DFT results

crystal	space group	theory	absorption cross section per unit volume of a small sphere in water from 400 to 700 nm [μm²/μm³]	absorption cross section per unit volume of a small sphere in water from 700 to 1350 nm [μm²/μm³]
YAu2Al	R-3m, #166	DFT-r2SCAN	28	4.2
YRh2Ga2	P4/nmm, #129	DFT-r2SCAN	19	5.0
V6PtGa	Pm-3, #200	DFT-r2SCAN	11	2.9
RbCu4Se3	P4/mmm, #123	DFT-r2SCAN	6.0	8.0
ScAuZn	Immm	DFT-r2SCAN	22	6.1
Gd2Zn17	R-3m, #166	DFT-r2SCAN	9.8	4.1
Ta3NbCo2	Fmm2	DFT-r2SCAN	11	3.4
HfRhSi	Pnma, #62	DFT-r2SCAN	13	3.9
Zr3SiC	Cmcm, #63	DFT-r2SCAN	14	7.0
LaRu2GeC	Cmcm, #63	DFT-r2SCAN	14	6.3
Sr2Cu4GaGe3	P-4m2, #115	DFT-r2SCAN	30	5.1
Cu3TiTe3Se	R3m, #160	r²SCAN+rVV10	11	5.4
VMoCr2	Fm-3m	DFT-r2SCAN	6.8	4.6
TiTa6W2	C2/m, #12	DFT-r2SCAN	15	4.8
Ti6RuRh5	Immm	DFT-r2SCAN	9.8	6.7
γ-Ni	-	DFT-r2SCAN	13	3.5
La4RuZn	F-43m	DFT-r2SCAN	16	3.8
SrTiGe3	P6_3/mmc, #194	DFT-r2SCAN	12	4.8
ZrVCo4	F-43m, #216	DFT-r2SCAN	12	3.6
BaMg2Rh	Cmcm, #63	DFT-r2SCAN	24	6.6
La2SnSe	I4_1/amd, #141	r²SCAN+rVV10	17	8.1
Ta5WMn4	P4/mmm, #123	DFT-r2SCAN	8.0	3.4
BaCa2Ga2Al3	P6_3/mmc, #194	DFT-r2SCAN	16	5.2
Sc2PtSi	Amm2, #38	DFT-r2SCAN	18	5.0
FePt3	Cmmm, #65	DFT-r2SCAN	13	3.0
B2 CoGa	Pm-3m	DFT-r2SCAN	19	6.6
YPt2Cu3	Imm2, #44	DFT-r2SCAN	16	3.9
Au2SbTe2	P-3m1, #164	r²SCAN+rVV10	16	3.6
La2Zn5Ge	Cmcm, #63	DFT-r2SCAN	14	5.3
La4Rh3Pd	Pmm2, #25	DFT-r2SCAN	13	4.4
TaNb6Bi	Pm-3, #200	DFT-r2SCAN	12	3.2
CaMg3Rh	P2_1/m, #11	DFT-r2SCAN	24	4.0